Simulation summary

With HSE, we obtain for a neutral vacancy on the O sublattice in MnPd2O6 in P-31m (27-atom cell, μi = μi(pure element)) (remark: doubtful: it includes the strain energy of another functional's geometry) a defect formation enthalpy ΔHf of 1.8 eV. With OFR2, we obtain for Al-site Tl in Ni4AlGe in Pmc21 (substitution level 1/4) a DOS near EF (about ±0.4 eV) of 0.562 states/eV per atom. With HSE, we obtain for SnPS3 in P21/c a theoretical maximum gap around the Fermi energy of 2.443 eV and a theoretical occupied-unoccupied gap of 2.443 eV. Calculations on K2Li2HfSe4 in C2/m with OFR2 (remark: doubtful) yield an electron effective mass of 0.48 mₑ. Calculations on Hf-site Sn (site 1 of 2) in Hf2CSe in R3m (substitution level 1/14) with r²SCAN yield a substitutional energy of 5.3 eV. With r²SCAN, we obtain for a (0001) slab of K4PdAs2 in R-3m (9.2 Å thick film) a surface formation energy of 0.2 J/m². With HSE, we obtain for a (101) slab of ZrAu in P4/nmm (12.2 Å thick film) a DOS near EF (about ±0.2 eV) of 0.568 states/eV per atom. Calculations on Hg2Mg3Se3Te2 in Cm with mTASK yield a median of the energy distribution of optical transitions of 6.746 eV. With HSE, we obtain for SrPdF6 in R-3m a theoretical maximum gap around the Fermi energy of 4.404 eV and a theoretical occupied-unoccupied gap of 4.404 eV. Calculations on Sr-site Ce in tetragonal SrCuO2 (substitution level 1/8) with r²SCAN (remark: doubtful) yield a substitutional energy of -3.3 eV. Calculations on Al-site Sn (site 1 of 4) in Ga2Al2NP3 in Pm (substitution level 1/8) with HSE yield a theoretical maximum gap around the Fermi energy of 1.252 eV and a theoretical occupied-unoccupied gap of 0.000 eV. Calculations on Ga3Al3P4As2 in P3m1 with r²SCAN yield an a-axis length of 3.913 Å and a lattice parameter c of 19.17 Å.